{"formula": "tetragonal Ag₂ReTcO₈", "sg": "I4̄", "xc": "DFT (PBEsol)", "remark": "doubtful", "orientationally averaged effective hole mass (harmonic average) [m_0]": 3.324}
{"formula": "Lu2ScTaO7", "sg": "Ama2", "xc": "DFT (PBE)", "orientationally averaged effective hole mass (harmonic average) [m_0]": 1.713}
{"formula": "Al2In2GaAs5", "sg": "Pm", "xc": "DFT (PBEsol)", "orientationally averaged effective hole mass (harmonic average) [m_0]": 0.089, "energy relative to the composition-weighted average of In₄GaAs₅ and Al₄GaAs₅ in their R3m forms [meV/atom]": 5.851}
{"formula": "LiNbO3-type MgSiO₃", "xc": "r2SCAN meta-GGA", "orientationally averaged effective hole mass (harmonic average) [m_0]": 1.786}
{"formula": "triclinic KNaBaSnO₄", "sg": "P1̄", "xc": "DFT (PBEsol)", "remark": "doubtful", "orientationally averaged effective hole mass (harmonic average) [m_0]": 2.056}
{"formula": "monoclinic Na₈Tl₂ClF₇Br₂", "sg": "Pm", "xc": "DFT (PBEsol)", "orientationally averaged effective hole mass (harmonic average) [m_0]": 0.762}
{"formula": "monoclinic ordered Zr₀.₅Ti₀.₅Cl₄", "sg": "P2", "xc": "DFT-LDA", "remark": "doubtful", "orientationally averaged effective hole mass (harmonic average) [m_0]": 1.430}
{"formula": "monoclinic PbSeO₃", "sg": "P2₁/m", "case": "two-dimensional crystal, number of layers: 2", "xc": "PBE+rVV10L", "orientationally averaged effective hole mass (harmonic average) [m_0]": 3.202}
{"formula": "tetragonal Ge₂CO₂", "sg": "I4̄m2", "xc": "SCAN", "orientationally averaged effective hole mass (harmonic average) [m_0]": 0.632}
{"formula": "Li2TaNbO6", "sg": "Amm2", "xc": "DFT (PBE)", "orientationally averaged effective hole mass (harmonic average) [m_0]": 3.323, "G_VRH [GPa]": 21.09, "E_Hill [GPa]": 57.43, "Poisson's ratio (Voigt–Reuss–Hill average)": 0.361, "longitudinal sound velocity v_l (polycrystalline) [km s⁻¹]": 4.680}
{"formula": "Cs2AgInClF5", "sg": "I4mm", "xc": "DFT (PBEsol)", "orientationally averaged effective hole mass (harmonic average) [m_0]": 1.429, "energy relative to the composition-weighted average of Cs₂AgInCl₆ and Cs₂AgInF₆ in their Fm3̄m forms [meV/atom]": 26.04}
{"formula": "monoclinic ordered Sc₀.₅In₀.₅N", "sg": "Cm", "xc": "DFT (PBEsol)", "orientationally averaged effective hole mass (harmonic average) [m_0]": 0.707}